Computed values

Y2GaTe (C2/c)
functional: DFT-HSE06
density of states within about 0.4 eV of the Fermi energy: 0.463 states/eV per atom

omega-phase titanium, Ni on a lattice site (Ni_Ti) (14-fold site), on 1 of 36 sublattice sites
functional: SG4
density of states within about 0.4 eV of the Fermi energy: 1.216 states/eV per atom

Sn2Pt3S3Se7 (P3m1), neutral S-on-Se antisite (S_Se) (site 3 of 7), cell size N_atoms = 45
functional: rVV10
density of states within about 0.4 eV of the Fermi energy: 0.184 states/eV per atom

ZrTiGe (I4/mmm), Hf at the Ti position (Hf_Ti), on 1 of 10 sublattice sites
functional: DFT-PBEsol
density of states within about 0.4 eV of the Fermi energy: 0.893 states/eV per atom

MnGaGe (P4/nmm), As at the Ga position (As_Ga), on 1 of 8 sublattice sites
functional: HSEsol
density of states within about 0.4 eV of the Fermi energy: 0.325 states/eV per atom
near-E_F spin polarization: -29.67 %
total spin moment per cell: 24.49 μB
largest atomic spin magnetic moment: 3.370 μB

TaNb3B4 (Pm-3m)
functional: DFT-r2SCAN
density of states within about 0.4 eV of the Fermi energy: 0.203 states/eV per atom
ΔH_mix relative to TaB (Fm-3m) and NbB (Fm-3m): -0.589 meV atom⁻¹

ZrTiB4 (P6/mmm)
functional: r2SCAN+D3(BJ)-ATM
density of states within about 0.4 eV of the Fermi energy: 0.122 states/eV per atom

PtZn7 (Fm-3m), neutral Zn-on-Pt antisite, 32-atom cell
functional: DFT-HSE06
density of states within about 0.4 eV of the Fermi energy: 0.258 states/eV per atom

Sb3Se2 (C2/m)
functional: SG4
density of states within about 0.4 eV of the Fermi energy: 0.434 states/eV per atom

La2Pt4AlGe3 (P-4m2), neutral vacant Pt site (Va_Pt) (site 2 of 3), cell size N_atoms = 30
functional: DFT-PBEsol
density of states within about 0.4 eV of the Fermi energy: 0.556 states/eV per atom

Pt2Ge (P31m)
functional: DFT-r2SCAN
density of states within about 0.4 eV of the Fermi energy: 0.204 states/eV per atom

TiAgAl2 (I-4m2), neutral Ag-on-Al antisite (Ag_Al) (site 1 of 2), cell size N_atoms = 36
functional: DFT-PBEsol
density of states within about 0.4 eV of the Fermi energy: 0.812 states/eV per atom

Sr2CuO3 (Immm)
functional: DFT-r2SCAN
density of states within about 0.4 eV of the Fermi energy: 0.124 states/eV per atom

NbCuAl2 (P4/mmm)
functional: DFT-PBEsol
density of states within about 0.4 eV of the Fermi energy: 0.291 states/eV per atom

titanium disilicide (P3212)
functional: HISS
density of states within about 0.4 eV of the Fermi energy: 0.289 states/eV per atom

Zn3GaO4 (I-42m)
functional: AM05
density of states within about 0.4 eV of the Fermi energy: 0.106 states/eV per atom

NiSiP2 (P3m1)
functional: DFT-HSE06
density of states within about 0.4 eV of the Fermi energy: 0.241 states/eV per atom

La2Ru3RhGe4 (P-4m2), neutral La self-interstitial (La_i), cell size N_atoms = 30
functional: DFT-r2SCAN
density of states within about 0.4 eV of the Fermi energy: 0.428 states/eV per atom

TiMo3 (Fm-3m)
functional: DFT-PBEsol
density of states within about 0.4 eV of the Fermi energy: 0.780 states/eV per atom

HfNi2ZnAl4 (I4/mmm), neutral vacant Hf site (Va_Hf), cell size N_atoms = 32
functional: r2SCAN+rVV10
density of states within about 0.4 eV of the Fermi energy: 0.373 states/eV per atom

Ti6RuCu5 (Cmm2)
functional: DFT-PBEsol
density of states within about 0.4 eV of the Fermi energy: 0.780 states/eV per atom
polycrystalline shear modulus in the Voigt-Reuss-Hill approximation: 63.16 GPa
VRH-averaged elastic modulus E: 166.3 GPa
ν_H: 0.317
speed of sound (longitudinal, polycrystalline): 5.797 km/s
speed of sound (shear waves, polycrystal): 3.003 km/s

NaNi2In2 (P-1)
functional: DFT-HSE06
density of states within about 0.4 eV of the Fermi energy: 0.391 states/eV per atom
polycrystalline shear modulus in the Voigt-Reuss-Hill approximation: 19.19 GPa
VRH-averaged elastic modulus E: 51.55 GPa
ν_H: 0.343
speed of sound (longitudinal, polycrystalline): 3.609 km/s
speed of sound (shear waves, polycrystal): 1.763 km/s

La4PdSn3 (Pmm2), neutral Sn-on-La antisite (Sn_La) (next to 2 La, 2 Pd and 5 Sn), cell size N_atoms = 32
functional: rev-vdW-DF2
density of states within about 0.4 eV of the Fermi energy: 0.879 states/eV per atom

ordered Hg0.75Cd0.25S0.5Te0.5 (Cm)
functional: DFT-HSE06
density of states within about 0.4 eV of the Fermi energy: 0.053 states/eV per atom

ordered SnS1.5Te0.5 (P1), neutral vacant Te site (Va_Te) (site 2 of 2), cell size N_atoms = 24
functional: HSE06+D3(BJ)
density of states within about 0.4 eV of the Fermi energy: 0.096 states/eV per atom

2H-niobium disulfide (P63/mmc)
functional: r2SCAN+D3(BJ)+SOC
density of states within about 0.4 eV of the Fermi energy: 0.689 states/eV per atom

Mg5PdAl (P4/mmm), In at the Mg position (In_Mg) (14-fold site), on 1 of 20 sublattice sites
functional: DFT-PBEsol
density of states within about 0.4 eV of the Fermi energy: 0.348 states/eV per atom

Hf2ZnC (P63/mmc), Si substituting for C, 1 in 8
functional: r2SCAN+SOC
density of states within about 0.4 eV of the Fermi energy: 0.541 states/eV per atom

NiAl6 (R-3), neutral Ni-on-Al antisite (Ni_Al), cell size N_atoms = 63
functional: DFT-HSE06
density of states within about 0.4 eV of the Fermi energy: 0.314 states/eV per atom

TiP4 (C2/c)
functional: DFT-r2SCAN
density of states within about 0.4 eV of the Fermi energy: 0.503 states/eV per atom

HfWSi2C4 (P3m1), Ga at the Si position (Ga_Si) (site 1 of 2), on 1 of 8 sublattice sites
functional: r2SCAN+SOC
density of states within about 0.4 eV of the Fermi energy: 0.314 states/eV per atom

Au3Cu (Pm-3m)
functional: MS1
density of states within about 0.4 eV of the Fermi energy: 0.285 states/eV per atom